According to r2SCAN meta-GGA, pyrochlore KOs<sub>2</sub>O<sub>6</sub> has a plasmonic figure of merit −ε′/ε″ at 633 nm of 0.94, a solar absorptance of an opaque sample of 55 %, a visible transmittance T<sub>vis</sub> at a film thickness of 10 nm of 74 % and an interband ε<sub>2</sub> averaged over 800–2500 nm of 22.
At the r2SCAN meta-GGA level, intermetallic SrLaAl [P6<sub>3</sub>/mmc, #194] shows a plasmonic figure of merit −ε′/ε″ at 633 nm of 0.24, a solar absorptance of an opaque sample of 44 %, a visible transmittance T<sub>vis</sub> at a film thickness of 10 nm of 29 %, a hyperbolic bandwidth of 0.00 eV and an interband ε<sub>2</sub> averaged over 800–2500 nm of 33.
At the r2SCAN meta-GGA level, intermetallic CeMgGa [P-62m, #189] shows a plasmonic figure of merit −ε′/ε″ at 633 nm of 0.19, a solar absorptance of an opaque sample of 41 %, a visible transmittance T<sub>vis</sub> at a film thickness of 10 nm of 21 %, a hyperbolic bandwidth of 0.00 eV and an interband ε<sub>2</sub> averaged over 800–2500 nm of 37.
According to r2SCAN meta-GGA, the calcium platinum germanide Ca<sub>10</sub>Pt<sub>7</sub>Ge<sub>3</sub> [P6<sub>3</sub>/mcm, #193] has a plasmonic figure of merit −ε′/ε″ at 633 nm of 0.40, a solar absorptance of an opaque sample of 47 %, a visible transmittance T<sub>vis</sub> at a film thickness of 10 nm of 38 %, a hyperbolic bandwidth of 0.00 eV and an interband ε<sub>2</sub> averaged over 800–2500 nm of 32.
According to r²SCAN+rVV10, BiIn<sub>2</sub>SbTe<sub>4</sub> [P2/m, #10] has a plasmonic figure of merit −ε′/ε″ at 633 nm of 0.62, a solar absorptance of an opaque sample of 28 %, a visible transmittance T<sub>vis</sub> at a film thickness of 10 nm of 16 %, a hyperbolic bandwidth of 0.00 eV and an interband ε<sub>2</sub> averaged over 800–2500 nm of 79.
At the r2SCAN meta-GGA level, the scandium indium gallium oxide Sc<sub>4</sub>InGaO [Cmcm, #63] shows a plasmonic figure of merit −ε′/ε″ at 633 nm of 0.04, a solar absorptance of an opaque sample of 47 %, a visible transmittance T<sub>vis</sub> at a film thickness of 10 nm of 33 %, a hyperbolic bandwidth of 0.00 eV and an interband ε<sub>2</sub> averaged over 800–2500 nm of 32.
According to r2SCAN meta-GGA, ZnGaBi [F-43m] has a plasmonic figure of merit −ε′/ε″ at 633 nm of 1.1, a solar absorptance of an opaque sample of 18 %, a visible transmittance T<sub>vis</sub> at a film thickness of 10 nm of 17 % and an interband ε<sub>2</sub> averaged over 800–2500 nm of 167.
According to r2SCAN meta-GGA, PaCuGeO [P4/nmm, #129] has a plasmonic figure of merit −ε′/ε″ at 633 nm of 0.34, a solar absorptance of an opaque sample of 45 %, a visible transmittance T<sub>vis</sub> at a film thickness of 10 nm of 31 %, a hyperbolic bandwidth of 0.00 eV and an interband ε<sub>2</sub> averaged over 800–2500 nm of 35.